First-principles data

thermal ALD of Ir on Ir(111) from Ir(CH2CHCH2)3, then HCOOH, doses: 10 Pa for 2 s then 100 Pa for 10 s, with 5 s purges | a mean-field microkinetic model on optB88-vdW//rev-vdW-DF2 (worse than guessing on published processes) (remark: this model missed its lab check; the precursor already loosens a ligand as it lands; the model has no sink for the precursor's carbon, so any that stays limits growth; self-limited growth, with solid C favoured) | net Ir growth per cycle at 300 °C: 1.4 atoms/nm²
thermal ALD of IrSi on Si-terminated IrSi(011) (axes b < a < c) from Ir(C2H4)2Cp, then Si2Cl6, then H2, doses: 10 Pa for 2 s then 100 Pa for 10 s then 100 Pa for 10 s, with 5 s purges | a mean-field microkinetic model on rev-vdW-DF2 (worse than guessing on published processes) (remark: this model missed its lab check; growth from the precursor alone may be false; the model has no sink for the precursor's carbon, so any that stays limits growth; no growth of IrSi; that may be false, as this functional puts deposition too far uphill; not yet steady) | net Ir growth per cycle at 200 °C: 0.00 atoms/nm² | net Si growth per cycle at 200 °C: 0.011 atoms/nm²